Simulation summary

| crystal | space group | theory | result | experimental value |
|---|---|---|---|---|
| SnPbCs2 | C2/c | r2SCAN+rVV10 | density ρ 5.12 g/cm3; formation energy ΔEcp relative to the most competing phases 19 meV atom⁻¹; cohesive energy 2.44 eV per atom | - |
| low kalsilite (AlKSiO4) | - | r²SCAN | density ρ 2.61 g/cm3; cohesive energy 5.95 eV per atom | density 2.619 g/cm³ (kalsilite, calculated from X-ray cell) |
| VFeSbO6 | P4_2nm | r2SCAN+U | density ρ 5.63 g/cm3; formation energy ΔEcp relative to the most competing phases -5 meV atom⁻¹ | - |
| In2HfCl6 | P21/c | r2SCAN+rVV10 | density ρ 4.22 g/cm3; formation energy ΔEcp relative to the most competing phases -55 meV atom⁻¹; cohesive energy 3.91 eV per atom | - |
| ZrThO4 | P4/mmm | r²SCAN | density ρ 8.37 g/cm3; formation energy ΔEcp relative to the most competing phases 130 meV atom⁻¹; cohesive energy 7.67 eV per atom | - |
| LiCd4As3 | Imm2 | r²SCAN | density ρ 5.79 g/cm3; formation energy ΔEcp relative to the most competing phases 103 meV atom⁻¹; cohesive energy 2.04 eV per atom; density of states at the Fermi level 0.02 per eV per atom | - |
| TaGeAs | I4mm | r²SCAN | density ρ 11.16 g/cm3; formation energy ΔEcp relative to the most competing phases 209 meV atom⁻¹; cohesive energy 5.12 eV per atom; density of states at the Fermi level 0.38 per eV per atom | - |
| RbHSe | P4/nmm | r²SCAN | density ρ 3.44 g/cm3; formation energy ΔEcp relative to the most competing phases 30 meV atom⁻¹; cohesive energy 2.67 eV per atom | - |
| NbHfSi4 | Amm2 | r²SCAN | density ρ 6.83 g/cm3; formation energy ΔEcp relative to the most competing phases 90 meV atom⁻¹; cohesive energy 5.71 eV per atom; density of states at the Fermi level 0.40 per eV per atom | - |
| RbSb2O5F | I-4m2 | r2SCAN+rVV10 | density ρ 5.21 g/cm3; formation energy ΔEcp relative to the most competing phases 6 meV atom⁻¹; cohesive energy 4.28 eV per atom | - |
| sudovikovite (platinum diselenide) | - | rev-vdW-DF2 | density ρ 9.49 g/cm3; formation energy ΔEcp relative to the most competing phases -91 meV atom⁻¹; density of states at the Fermi level 0.25 per eV per atom | density 9.53 g/cm³ |
| SbCNCl6 | Cm | r2SCAN+D4 | density ρ 2.10 g/cm3; formation energy ΔEcp relative to the most competing phases 146 meV atom⁻¹ | - |
| chromium ferrite (Fe2CrO4) | Cmc2_1 | r2SCAN+U | density ρ 5.55 g/cm3; formation energy ΔEcp relative to the most competing phases 101 meV atom⁻¹ | - |
| NaBeAs | P63/mmc | GGA-PBE | density ρ 3.10 g/cm3; formation energy ΔEcp relative to the most competing phases -111 meV atom⁻¹; cohesive energy 2.99 eV per atom | density 3.16 g/cm³ (Ni2In type, directly measured density) |
| Al2ZnRh3 | P-3m1 | r²SCAN | density ρ 8.98 g/cm3; formation energy ΔEcp relative to the most competing phases -4 meV atom⁻¹; cohesive energy 5.14 eV per atom; density of states at the Fermi level 0.20 per eV per atom | - |
| Li2N3Cl | Pmc2_1 | GGA-PBE | density ρ 1.27 g/cm3; formation energy ΔEcp relative to the most competing phases 24 meV atom⁻¹; cohesive energy 4.10 eV per atom | - |
| KOH·2H2O | P42mc | r2SCAN+rVV10 | density ρ 2.00 g/cm3; formation energy ΔEcp relative to the most competing phases 36 meV atom⁻¹; cohesive energy 3.57 eV per atom | - |
| C3H7O3Br | P1 | r2SCAN+D4 | density ρ 1.83 g/cm3; formation energy ΔEcp relative to the most competing phases 365 meV atom⁻¹ | - |
| Rh3GdB2 | P6/mmm | GGA-PBE | density ρ 10.10 g/cm3; formation energy ΔEcp relative to the most competing phases -3 meV atom⁻¹; cohesive energy 6.26 eV per atom; density of states at the Fermi level 0.50 per eV per atom | - |
| ferric arsenate (FeAsO4) | C222_1 | r2SCAN+U | density ρ 3.35 g/cm3; formation energy ΔEcp relative to the most competing phases 40 meV atom⁻¹ | FeAsO4 (monoclinic, P21/c): density 4.32 g/cm³ (single crystal, specific gravity) |
| V2LiO4 | C2/m | r²SCAN | density ρ 4.05 g/cm3; formation energy ΔEcp relative to the most competing phases 45 meV atom⁻¹; cohesive energy 5.76 eV per atom; density of states at the Fermi level 0.18 per eV per atom | - |
| Ag3RbCs2Sb2 | R-3m | r²SCAN | density ρ 5.15 g/cm3; formation energy ΔEcp relative to the most competing phases 30 meV atom⁻¹; cohesive energy 2.38 eV per atom | - |
| CrMn3Mg2O8 | P-1 | r²SCAN | density ρ 4.40 g/cm3; cohesive energy 5.22 eV per atom | - |
| V2BO6C | P2/c | r²SCAN | density ρ 3.83 g/cm3; formation energy ΔEcp relative to the most competing phases 238 meV atom⁻¹; cohesive energy 6.09 eV per atom | - |
| InTi5C4 | R3m | r²SCAN | density ρ 5.52 g/cm3; formation energy ΔEcp relative to the most competing phases 18 meV atom⁻¹; cohesive energy 6.53 eV per atom; density of states at the Fermi level 0.18 per eV per atom | - |
| CdSiN2 | I-42d | r²SCAN | density ρ 5.95 g/cm3; formation energy ΔEcp relative to the most competing phases 23 meV atom⁻¹; cohesive energy 4.56 eV per atom | - |
| Mn2CrTiO6 | P1 | r2SCAN+U | density ρ 4.86 g/cm3 | - |
| Nb2F9 | P1 | r²SCAN | density ρ 3.80 g/cm3; cohesive energy 5.12 eV per atom | - |
| H3IO2 | P21 | r2SCAN+D4 | density ρ 2.99 g/cm3; formation energy ΔEcp relative to the most competing phases 60 meV atom⁻¹ | - |
| Li2SiTeO6 | P-31c | r2SCAN+rVV10 | density ρ 4.38 g/cm3; cohesive energy 4.83 eV per atom | - |
| KBeSb | P63/mmc | r2SCAN+rVV10 | density ρ 3.45 g/cm3; formation energy ΔEcp relative to the most competing phases 20 meV atom⁻¹; cohesive energy 2.89 eV per atom | - |
| ZnBaGe2Se6 | P1 | GGA-PBEsol | density ρ 5.29 g/cm3 | - |